crystal, theory, remark, pair binding energy (positive means attraction) for neutral defects [eV]
O on B's site beside a vacancy of N in free-standing monolayer h-BN, r²SCAN+rVV10, the same atoms are lower as another defect; not checked against measurements, 6.16